Computed values

DSH+SOC gives YWN3 in R3c (at 10 GPa) a computed bandgap energy of 2.24 eV.